{"compound": "individual manganese adatom on the surface of monolayer 1T-HfS2", "method": "PBEsol", "remark": "the same calculation in r2SCAN+rVV10 missed its lab check on barriers", "hopping barrier along the easiest diffusion direction [eV]": 0.859}
{"compound": "supported Al_6 cluster on bare TiN(111), Ti-terminated", "system": "most stable structure located, not reacted with the substrate", "method": "r2SCAN+rVV10", "remark": "this method missed its lab check; a larger cell may hold a lower, longer shape; the slab's magnetism may be an artefact", "Eb = [n E_adatom/slab − E_cluster/slab − (n − 1) E_slab]/n [eV]": 0.63, "dissociation energy for loss of one atom as an isolated adatom [eV]": 1.01, "formation energy per atom relative to the bulk metal [eV]": -0.71, "cluster binding energy per atom with respect to atoms in vacuum (> 0 if bound) [eV]": 4.45, "splitting energy into 4-atom + 2-atom adsorbed clusters [eV]": 1.67, "splitting energy into 3-atom + 3-atom adsorbed clusters [eV]": 1.24}
{"compound": "the aqueous cleavage of the Si-N bond of Si(OH)3-NHSiH3 (a cluster model of silicon nitride) by water (helped by NH3)", "system": "3 further explicit waters, etchant at 1 mol/L, associative path", "method": "r2SCAN-D4/SMD//B3LYP-D4", "remark": "this method missed its lab check", "Gibbs free energy change from the separated reactants to the product complex at 25 °C [kJ/mol]": -28.5}
{"compound": "Pb2ZrTiO6", "space_group": "R3m", "system": "interstitial H", "method": "HSE06", "remark": "a lower state may be missing", "maximum stable charge state, q_max [e]": 1, "lowest stable net charge [e]": -1}
{"compound": "amorphous gallium zinc oxide with an atomic Ga:Zn ratio of 1:2", "system": "Ga atom (neighbours O at 1.81, 1.84, 1.90 and 1.95 Å; nearest metal Zn at 2.79 Å; 4.5 Å from the defect) at an O vacancy holding one H (charge 0; as H on metal; the missing O was bonded to 1 Ga and 3 Zn; nearest metals Ga at 1.8 Å, Zn at 2.1 Å, Zn at 2.2 Å, Zn at 3.0 Å and Ga at 3.3 Å)", "method": "HSE06 on r2SCAN geometries", "remark": "a learned potential made the glass; this form is never the stable one in HSE06", "s-orbital spin population in the atom's PAW sphere [electrons]": 0.002, "p-orbital spin population in the atom's PAW sphere [electrons]": 0.002, "l = 2 spin population in the atom's PAW augmentation sphere [electrons]": 0.001}
{"compound": "Mg-substituted polar orthorhombic HfO2 with Mg on 3.12% of cation sites and 1.56% of the O sites vacant to compensate it", "system": "biaxially strained (0%) (111) film, single Hf31MgO63 SQS, coherent polarization reversal by exchange of the polar and nonpolar spacer layers", "method": "PBEsol", "remark": "the same calculation in r2SCAN+rVV10 missed its lab check; another path to the same state is lower; real films switch at far lower fields", "intrinsic Ec from the steepest slope of the path (forward) [MV/cm]": 15.0, "intrinsic Ec from the steepest slope of the path (backward) [MV/cm]": 11.8}
{"compound": "diamond (C)", "system": "nickel at a substitutional site (Ni_C), net magnetization 3 μB (q = -1), 2 μB (q = -2)", "method": "DD-r2SCAN", "(2-/1-) defect level above the top of the valence band [eV]": 4.85, "(2-/1-) defect level below the bottom of the conduction band [eV]": 0.74}
{"compound": "O/Ru(0001) with 15.9 O atoms nm⁻² adsorbed on the originally clean surface", "system": "removal of one surface atom as Ru(g), A = 0.76 nm² per surface cell", "method": "r2SCAN+rVV10", "remark": "not checked against measurements; an upper bound", "energy required for removal at the least strongly held site found, any ligands being taken from the surface [eV]": 8.68}